LC-ωPBE + transition-state theory with a kT/h prefactor run on interface between SiO2 and Si(001) in model 4, Si dangling bond (backed by three Si, a centre of the Pb family) near the interface, 1.3 Å into the Si from interface 1, total charge 0, reaction: Si• + H2 → Si-H + H (remark: one path at one site in one model; the released atom ends up bonded, not free; the same calculation in HSE06 missed its lab check) finished: log10 of the forward rate constant (s⁻¹) from the ZPE-corrected barrier at 125 °C = 3.3, log10 of the forward rate constant (s⁻¹) from the ZPE-corrected barrier at 400 °C = 7.5, log10 k_−1 (k_−1 in s⁻¹, reverse step, ZPE-corrected) at 125 °C = 6.9, log10 k_−1 (k_−1 in s⁻¹, reverse step, ZPE-corrected) at 400 °C = 9.6
r²SCAN + T-matrix and Boltzmann transport run on cubic boron phosphide, Cr_B defect, 1 × 10^20 defects per cm^3, each with charge +1 and 2 unpaired electrons, no phonon scattering by free carriers (remark: this method missed its lab check on dopants that give free carriers; leaves out scattering by the defect's spin or reorientation) finished: average phonon-defect scattering rate at 1.5 THz = 0.22 ns⁻¹, average phonon-defect scattering rate at 2 THz = 0.81 ns⁻¹, average phonon-defect scattering rate at 3 THz = 8.5 ns⁻¹, average phonon-defect scattering rate at 4 THz = 400 ns⁻¹, average phonon-defect scattering rate at 6 THz = 97 ns⁻¹, average phonon-defect scattering rate at 8 THz = 160 ns⁻¹
ωB97M-V//ωB97X-D3(BJ) run on gaseous TiI⁺, cation of: titanium monoiodide finished: ground state multiplicity M = 3
PBEsol ΔSCF on r²SCAN+rVV10 geometries run on α-cristobalite SiO2(101) with 4.9 Q³ silanols/nm², C atom (in C7H15N2, which has no bond to the surface; bonded to H and 2 C) of reacted N,N'-dimethyl-2,4-pentanediimine (enamine) (turned into C7H15N2 (with H from the slab, with no bond to the surface)), θ = 0.61 nm⁻² (remark: its lab check passed, but had no case like this; other products may be lower) finished: binding energy Eb of the carbon 1s level with respect to the vacuum level of the surface without adsorbates (calibrated to one measured line) = 290.14 eV